Heusler ScCu2In in Fm-3m, +2% biaxial strain in the (001) plane; LDA; calculated band gap: 0.00 eV
ordered Cs₀.₅K₀.₅Se₀.₅S₀.₅ in P3m1; GGA-PBEsol; directionally averaged long-wavelength refractive index: 1.871
VAsO5 in P4/nmm, on the lattice of VPO5; HSE06+D3 (remark: without LO-TO splitting); top zone-centre optical mode: 1130 cm-1
Ba2RuRhGe2 in P-4m2, +1% uniaxial strain along [100]; GGA-PBEsol (remark: without LO-TO splitting); top zone-centre optical mode: 256 cm-1
Mo2S3Se in Pm; PBEsol+DMFT; largest long-lived d-shell local moment in the paramagnetic state: 0.000 μB; maximum equal-time d-shell moment: 1.735 μB
PtSeTe in P2₁/m; rVV10; a-axis length: 5.303 angstrom; length of lattice vector b: 3.987 angstrom; c-axis lattice parameter: 6.879 angstrom; mass per unit volume: 9.172 g/cc; mean nearest-neighbour distance: 2.637 angstrom; average distance d_avg from Pt to the 6 nearest atoms: 2.668 angstrom
RbK2Cu3P2 in R-3m; r²SCAN; mass per unit volume: 3.651 g/cc; mean nearest-neighbour distance: 2.679 angstrom; a-axis length: 5.707 angstrom; c-axis lattice parameter: 20.14 angstrom; average distance d_avg from P to the 3 nearest atoms: 2.235 angstrom
Ba₂CuO₂F in R3̄m, biaxially strained by +2% in the (0001) plane; GGA-PBEsol; volume per atom: 21.2 Å³/atom
H₂AsPZrO₆ in P3m1; HLE17 (remark: doubtful); hole eff. mass (directional harmonic avg.): 2.427 m₀
Sr₂CaInC in P4/mmm; HSE12s; lowest zone-centre optic mode frequency (negative when imaginary): 51.98 cm-1
InAl4Sb5 in Imm2; r²SCAN; volume per atom: 30.5 Å³/atom
Ba2MgCdAu4Zn4 in C2/m; HSE; volume per atom: 23.1 Å³/atom
WGa₂ in Cmcm; HSE; lowest zone-centre optic mode frequency (negative when imaginary): 102.2 cm-1
ordered Hf₁.₅Ti₀.₅Rh in P4/mmm; PET-MAD-S 1.6 (machine-learned potential); heat of formation: -0.61 eV/atom
gallium(III) phosphate (GaPO₄) in I4̄, uniaxial [110] strain of +1.5%; HSE06+BSE; EB of the lowest-lying direct exciton: 1.411 eV; energy of the first bright exciton: 6.111 eV; BSE refractive index at 589 nm: 1.605; vs measured: unstrained GaPO4 (quartz type, P3121): refractive index = 1.603 (at 589 nm)
Ni₆SnAs in P4/mmm; PET-OMat-S (machine-learned potential); volume per atom: 12.2 Å³/atom
YNiP2 in I-4m2; r2SCAN+rVV10; volume per atom: 16.4 Å³/atom
FrRbSe2S2 in C2/m; GGA-PBEsol; average Se nearest-neighbor distance: 2.198 angstrom; average S nearest-neighbor distance: 2.198 angstrom
Ta4Al3GaB4 in Cm; MACE-MPA-0 (machine-learned potential); G_VRH: 111.3 GPa; E_VRH: 284.5 GPa; highest Gamma-point phonon wavenumber of the calculated cell: 704.9 cm-1; energy relative to the composition-weighted average of TaAlB and TaGaB in their Cmcm forms: 0.142 meV per atom; Voigt-Reuss-Hill Poisson ratio ν_VRH: 0.278; aggregate compressional wave velocity VP: 5.994 km s⁻¹
SrMg₄Sc in F4̄3m, uniaxial [110] strain of +1.6%; r2SCAN+D3(BJ); volume per atom: 26.6 Å³/atom
Cs₂SrCd₂S₄ in C2/m; PBEsol0; calculated lowest direct bandgap: 3.512 eV
Zr₂AgAs₄ in P4̄m2; r²SCAN; average DOS within approximately ±0.2 eV of the Fermi level: 0.169 states/eV per atom
InFeB₂O₆ in R3̄, +2% strain along [112̄0], no Poisson relaxation; MACE-MPA-0 (machine-learned potential) (remark: not the ground state); E_strained − E_unstrained: 3.847 meV per atom; σ (uniaxial, tension positive): 6.008 GPa
LiMoOsIn in F-43m; HSE12s; volume per atom: 14.9 Å³/atom
HfZr2TiN4 in Pmm2; r²SCAN; a-axis length: 3.120 angstrom; length of lattice vector b: 5.392 angstrom; c-axis lattice parameter: 5.394 angstrom; mass per unit volume: 8.507 g/cc; mean nearest-neighbour distance: 2.229 angstrom
Ca₂ZrMnO₆ in Fm3̄m, in the unit cell of Sr₂ZrMnO₆; vdW-DF; maximum atom-resolved spin moment: 2.664 μB
2H-MoTe2 in P63/mmc, +2.25% uniaxial strain along [1-100]; rev-vdW-DF2; average lateral strain: -0.482 %
Zr₂PtNiGe₂ in P4̄m2; MS2 (remark: doubtful: it includes the strain energy of another functional's geometry); heat of formation: -0.92 eV/atom
Sc₄Ru₃Ir in Im3̄m; LDA (VWN); average DOS within approximately ±0.4 eV of the Fermi level: 0.768 states/eV per atom
CaIrRh in Imma; HSE; heat of formation: -0.46 eV/atom
WNiB in Cmcm; PET-OMat-S (machine-learned potential); G_VRH: 146.2 GPa; E_VRH: 373.7 GPa; Voigt-Reuss-Hill Poisson ratio ν_VRH: 0.278; aggregate compressional wave velocity VP: 5.998 km s⁻¹; S-wave velocity of the polycrystalline material: 3.326 km s⁻¹; θD from the mean sound velocity: 502.0 K
ordered AlP₀.₂₅As₀.₇₅ in Pmm2; PET-OMat-S (machine-learned potential); G_VRH: 41.05 GPa; E_VRH: 103.2 GPa; Voigt-Reuss-Hill Poisson ratio ν_VRH: 0.257; Vickers hardness predicted by an empirical model: 6.199 GPa; aggregate compressional wave velocity VP: 6.162 km s⁻¹; S-wave velocity of the polycrystalline material: 3.524 km s⁻¹